formula; system; theory; remark; result
amorphous In-Ga-Zn oxide (In:Ga:Zn = 1:1:4); "Zn atom (neighbours O at 1.84, 1.88 and 1.90 Å; nearest metal Zn at 2.79 Å; 2.88 Å from the defect) at interstitial H (charge +1; as a hydroxyl; nearest metals Zn at 2.3 Å, Ga at 2.5 Å, Zn at 2.5 Å, In at 2.6 Å and Zn at 2.9 Å)"; DFT-r2SCAN; "such values missed their lab check; a learned potential made the glass; includes a lasting rearrangement of the glass"; "⁶⁷Zn quadrupole coupling C_Q (eQV_zz/h) 56.7 MHz; EFG asymmetry parameter η 0.31"
amorphous oxide of Ga and Zn in the atomic ratio 1:1; "Zn atom (bonded to 4 O; 2.27 Å from the defect) at interstitial H (charge -1; as a hydroxyl; nearest metals Zn at 2.3 Å, Ga at 2.3 Å, Ga at 2.5 Å, Ga at 3.2 Å and Zn at 3.3 Å)"; HSE06 on r2SCAN geometries; "such values missed their lab check; a learned potential made the glass; it may ionize in a larger cell; metals trap two of the electrons, and in HSE06 such forms are almost never as stable as charge +1; includes a lasting rearrangement of the glass"; ⁶⁷Zn quadrupole coupling C_Q (eQV_zz/h) -22.7 MHz
a-InGaZnO (In:Ga:Zn = 5:1:6); "Zn atom (bonded to 3 O; to 4 O without the defect; 1.83 Å from the defect) at an O vacancy (charge 0; the missing O was bonded to 1 In and 3 Zn; nearest metals In at 1.5 Å, Zn at 1.8 Å, Zn at 1.9 Å, Zn at 2.6 Å and Zn at 3.0 Å)"; HSE06 on r2SCAN geometries; "such values missed their lab check; a learned potential made the glass"; ⁶⁷Zn quadrupole coupling C_Q (eQV_zz/h) 17.5 MHz
amorphous In-Ga-Zn oxide (In:Ga:Zn = 2:1:1); "Zn atom (bonded to 4 O; 3.21 Å from the defect) at an O vacancy (charge 0; the missing O was bonded to 1 In and 2 Ga; nearest metals In at 1.5 Å, Ga at 1.7 Å, Ga at 2.8 Å, Zn at 3.2 Å and Zn at 3.3 Å)"; HSE06 on r2SCAN geometries; "such values missed their lab check; a learned potential made the glass"; ⁶⁷Zn quadrupole coupling C_Q (eQV_zz/h) 28.9 MHz